Calculated properties

## tetragonal Cl2O2U (I4122)
r2SCAN+U results
mass density: 2.28 g/cc
energy above the lowest-energy combination of other phases: 66 meV atom⁻¹
measured: Cl2O2U (Pnma): density = 5.28 g/cm³

## tetragonal Be2C2Ti (I4/mmm)
r2SCAN meta-GGA results
magnetization M: 0.00 μB/atom

## GaTeBr (Pnnm)
r2SCAN+D4 results
magnetization M: 0.00 μB/atom

## zinc blende BeS (F-43m)
DFT (PBE) results
volume: 14.5 Å3/atom

## orthorhombic Hf2OS2Se (Pmm2)
r2SCAN+rVV10 results
enthalpy of formation: -2.06 eV atom⁻¹

## cubic Ge (I-43d)
DFT (PBE) results
enthalpy of formation: 0.23 eV atom⁻¹

## Cd2CrVO6 (P21/c)
r2SCAN meta-GGA results
mass density: 6.71 g/cc
energy above the lowest-energy combination of other phases: 88 meV atom⁻¹
cohesive energy (E_coh): 4.71 eV atom⁻¹

## MnF3 (P3121)
r2SCAN+U results
largest site-resolved magnetic moment: 3.32 μ_B
saturation magnetization: 0.91 T
energy by which FM order is favored over the best competing order: 21 meV per magnetic atom
measured: MnF3 (monoclinic, C2/c): ordered moment = 4 μB (for Mn, neutron diffraction)

## cubic CoTeY (F-43m)
r2SCAN+rVV10 results
enthalpy of formation: -0.73 eV atom⁻¹

## cubic AlAu4 (Im-3m)
r2SCAN meta-GGA results
mass density: 13.73 g/cc
energy above the lowest-energy combination of other phases: 182 meV atom⁻¹
cohesive energy (E_coh): 3.49 eV atom⁻¹
DOS at the Fermi level: 0.55 per eV per atom
measured: AlAu4 (cubic, P4132): density = 16.2 g/cm³

## CoMn4O4(PO4) (I-4m2)
r2SCAN meta-GGA results
enthalpy of formation: -1.89 eV atom⁻¹

## tetragonal Cl2F9Mg2Rb3 (I4/mmm)
r2SCAN+rVV10 results
magnetization M: 0.00 μB/atom

## monoclinic Al2LaTh (P21/m)
r2SCAN meta-GGA results
magnetization M: 0.29 μB/atom

## cubic GdO (Fm-3m)
DFT (PBE) results
shear modulus μ: 81.4 GPa
modulus of elasticity: 202 GPa

## orthorhombic Al2Si4TiZr2 (Cmcm)
DFT (PBE) results
enthalpy of formation: -0.57 eV atom⁻¹

## cubic IrMnRhSi (F-43m)
r2SCAN meta-GGA results
enthalpy of formation: -0.66 eV atom⁻¹

## tetragonal Np2SSe4 (P42/nmc)
r2SCAN meta-GGA results
enthalpy of formation: -1.48 eV atom⁻¹

## hexagonal B2Co3Mg (P6/mmm)
r2SCAN meta-GGA results
enthalpy of formation: -0.18 eV atom⁻¹

## CsBiF6 (Fm-3m)
r2SCAN meta-GGA results
mass density: 3.05 g/cc
energy above the lowest-energy combination of other phases: 38 meV atom⁻¹
cohesive energy (E_coh): 3.40 eV atom⁻¹

## melilite-type Ba2FeGe2O7
HSE06 hybrid DFT results
mean AM spin splitting at the HSE06 level: 0.000 eV

## monoclinic MnO4V (Pc)
r2SCAN+U results
largest site-resolved magnetic moment: 3.31 μ_B
saturation magnetization: 0.77 T
energy by which FM order is favored over the best competing order: 7 meV per magnetic atom

## α-RuP4 (P21/c)
DFT (PBE) results
mass density: 4.78 g/cc
energy above the lowest-energy combination of other phases: 17 meV atom⁻¹
cohesive energy (E_coh): 4.59 eV atom⁻¹
measured: density = 4.86 g/cm³ (r (CdP4 type), 298 K, X-ray density)

## hexagonal BaNaSb (P-62m)
HSE06 hybrid DFT results
calculated Eg (direct): 1.37 eV

## Li2MgSnSe4 (I-42m)
r2SCAN+rVV10 results
volume: 25.2 Å3/atom

## rhombohedral AsBrSr2 (R-3m)
DFT (PBE) results
calculated Eg (direct): 1.37 eV

## monoclinic Na2O3Rh (C2/m), double counting: following, kelvin: 600
PBEsol+DMFT at 600 K, paramagnetic results
PM-state E_gap (DMFT): 0.0 eV
m*/m_band (DMFT): 1.8
γ per formula unit (DMFT): 30.4 mJ/(mol K²)
maximum single-axis long-lived local moment of the paramagnetic phase from DMFT: 0.6 μ_B
largest instantaneous local magnetic moment along one axis from DMFT: 1.39 μ_B

## orthorhombic GeIrTh (Pnma), compare: mixture
DFT (PBE) results
Eg (PBE): 0.00 eV

## orthorhombic B2H7Na (P21212)
r2SCAN meta-GGA results
enthalpy of formation: -0.23 eV atom⁻¹

## NbTeSCl2 (Cm)
r2SCAN meta-GGA results
enthalpy of formation: -1.06 eV atom⁻¹

## tetragonal F12SrV2 (P-4m2)
r2SCAN+rVV10 results
enthalpy of formation: -3.21 eV atom⁻¹

## Ba2ThHfO6 (Fm-3m)
r2SCAN meta-GGA results
magnetization M: 0.00 μB/atom

## rhombohedral CaFeO3 (R-3c)
r2SCAN+U results
enthalpy of formation: -2.22 eV atom⁻¹